DFT results

| formula | symmetry | functional | remark | formation energy [eV per atom] |
|---|---|---|---|---|
| eta-Cu$_{3}$Ti$_{3}$O | - | r2SCAN+rVV10 | - | -0.94 |
| monoclinic TaSc$_{2}$B$_{2}$ | C2/c | MS-B86bl | doubtful: it includes the strain energy of another functional's geometry | -0.19 |
| trigonal IrRbPoO$_{6}$ | P312 | DFT-PBEsol | - | -0.98 |
| monoclinic FeY$_{2}$C$_{2}$ | C2/m | DFT-PBEsol | - | -0.36 |
| monoclinic SnK$_{2}$RbSb$_{3}$ | Cm | SevenNet-l3i5 (machine-learned potential) | - | -0.40 |
| monoclinic Ba$_{4}$GeBr$_{4}$ | C2/m | DFT-HSE06 | - | -1.88 |
| Ag4Cu | C2/c | PET-OMat-S (machine-learned potential) | - | 0.06 |
| orthorhombic Al$_{9}$W$_{2}$Ti | Fmmm | PET-OMAD-S (machine-learned potential) | - | -0.24 |